Computed values

r²SCAN with half a core hole run on low-density non-crystalline InGaZnO₄ (mass density 5.24 g/cm³), O atom (neighbours Ga at 1.83 Å (which has 4 O), Ga at 1.86 Å (5 O), Zn at 1.95 Å (3 O)), defect-free, quenched sample 3, 1 eV broadening, energy scale calibrated to ZnO's measured peak (remark: such values missed their lab check; a learned potential made the glass) finished: O K-edge onset energy (σ = 0.25 Mb) = 532.55 eV, normalized first moment of the O K-edge XAS spectrum over 528–548 eV = 539.37 eV, O K-edge XAS peak position (1st of 2 peaks) = 536.8 eV, hν at the 2nd of 2 O K-edge absorption maxima = 539.4 eV